First-principles data

Within r2SCAN, C1 Hf2 in P-3m1, no. 164 (on the lattice of Ta2C) is found to have a bulk modulus K of 262 GPa. Al6 In2 Mn1 in P-62c, no. 190 was studied in r2SCAN, where its net magnetization equals 0.4 μB per atom.